| Compound | Case | Theory | Al–F distance (bond formed in the reaction) [Å] | MBO(Al–F) for the bond formed during the reaction |
|---|---|---|---|---|
| post-reaction complex for the gas-phase ligand metathesis SiH2F2 + AlH3 → SiH3F + AlH2F | multiplicity: singlet | ωB97X-D3(BJ) | 1.69 | 0.93 |